* tetragonal HfAu4S4 (#121): PBE calculated band gap E_g 0.00 eV